| Formula | Method | Remark | Result |
|---|---|---|---|
| amorphous 78SiO2·22Al2O3 | r²SCAN | a learned potential made the glass | formation energy per atom (ΔE_f) -2.946 eV per atom |
| amorphous 33.1Ta2O5·49.6ZrO2·17.3Al2O3 | r2SCAN with HSE06's shift | a learned potential made the glass | calculated optical gap E_opt from Tauc extrapolation 4.84 eV; optical constant n at 633 nm 2.066 |
| amorphous 37.9Nb2O5·62.1HfO2 | r2SCAN with HSE06's shift | a learned potential made the glass | calculated optical gap E_opt from Tauc extrapolation 4.32 eV; optical constant n at 633 nm 2.130 |
| amorphous 42.1HfO2·17Al2O3·26.9ZrO2·14SiO2 | r2SCAN with HSE06's shift | a learned potential made the glass | calculated optical gap E_opt from Tauc extrapolation 5.59 eV; optical constant n at 633 nm 1.922 |
| amorphous As26Sb22Te52 | r2SCAN with HSE06's shift | a learned potential made the glass | optical constant n at 1550 nm 4.781 |
| amorphous Ge8As27Sb23Te34.4Se7.6 | a learned potential | - | density 5.474 g/cm³; atomic number density 31.71 atoms/nm³; average CN 2.905 |
| amorphous La0.81Al0.19O1.286N0.143 | r²SCAN | a learned potential made the glass | static dielectric constant 24.9 |
| amorphous 47.1La2O3·41.2SiO2·11.8ZrO2 | r2SCAN with HSE06's shift | a learned potential made the glass | calculated optical gap E_opt from Tauc extrapolation 5.56 eV; optical constant n at 633 nm 1.953 |
| amorphous 85.7HfO2·14.3Al2O3 | r²SCAN | a learned potential made the glass | static dielectric constant 15.5 |
| amorphous In17Sb26Te30Se27 | r2SCAN+rVV10 | a learned potential made the glass | density 5.627 g/cm³; Young's modulus E 23.2 GPa; mean coordination number (MCN) 3.02; mean bond length ⟨d⟩ 2.786 Å; formation energy per atom (E_form) -0.219 eV per atom |
| amorphous As27In15S58 | r²SCAN | a learned potential made the glass | static dielectric constant 13.1 |
| amorphous 66ZrO2·34TiO2 | r2SCAN+rVV10 | a learned potential made the glass | density 4.946 g/cm³; Young's modulus E 133 GPa; mean cationic coordination number ⟨CN⟩ 6.27; mean bond length ⟨d⟩ 2.071 Å; formation energy per atom (E_form) -3.54 eV per atom |
| amorphous 19ZnO·81TeO2 | r²SCAN | a learned potential made the glass | static dielectric constant 23.5 |
| amorphous 71SiO2·29MgO | r2SCAN with HSE06's shift | a learned potential made the glass | calculated optical gap E_opt from Tauc extrapolation 6.35 eV; optical constant n at 633 nm 1.537 |
| amorphous 39.2In2O3·20.8Ga2O3·33.3SnO2·6.7Al2O3 | r2SCAN with HSE06's shift | a learned potential made the glass | optical constant n at 633 nm 2.024 |
| Fe80Nb7B13 glass | r²SCAN | a learned potential made the glass | density 7.574 g/cm³; mean coordination number (MCN) 12.4; mean bond length ⟨d⟩ 2.552 Å; formation energy per atom (E_form) 0.0725 eV per atom |
| amorphous Ge36Te42Se22 | r2SCAN+rVV10 | a learned potential made the glass | density 5.083 g/cm³; Young's modulus E 21.7 GPa; mean coordination number (MCN) 2.71; mean bond length ⟨d⟩ 2.563 Å; formation energy per atom (E_form) -0.0365 eV per atom |
| amorphous 42.5HfO2·42.5TiO2·14.9Al2O3 | r²SCAN | a learned potential made the glass | static dielectric constant 18.9 |
| amorphous Sb36Ge30Te34 | r2SCAN+rVV10 | a learned potential made the glass | density 5.745 g/cm³; Young's modulus E 29.4 GPa; mean coordination number (MCN) 3.09; mean bond length ⟨d⟩ 2.749 Å; formation energy per atom (E_form) 0.0871 eV per atom |
| amorphous Ge19Se54S27 | r2SCAN with HSE06's shift | a learned potential made the glass; this method failed a lab check: Tauc gap, between like materials | calculated optical gap E_opt from Tauc extrapolation 1.97 eV |
| amorphous Si0.57Ta0.43O1.839N0.251 | a learned potential | - | density 4.429 g/cm³; atomic number density 65.02 atoms/nm³; mean cationic coordination number 4.477 |
| amorphous 35.1Ta2O5·25.7BaO·23TiO2·16.2ZrO2 | r2SCAN with HSE06's shift | a learned potential made the glass | calculated optical gap E_opt from Tauc extrapolation 4.68 eV; optical constant n at 633 nm 2.065 |
| amorphous Ge27Si42Te5Se26 | r²SCAN | a learned potential made the glass | static dielectric constant 14.9 |
| amorphous 89.5HfO2·10.5Al2O3 | r2SCAN with HSE06's shift | a learned potential made the glass | calculated optical gap E_opt from Tauc extrapolation 5.47 eV; optical constant n at 633 nm 2.049 |